We ran r²SCAN+U+rVV10 on the bismuth cobalt tin oxide Bi₂CoSnO₆ [P2₁/c, #14] and found that its largest atomic moment is 2.60 μB, its magnetisation is 0.00 T and its lead of parallel spins over the best other order is -3 meV per magnetic atom.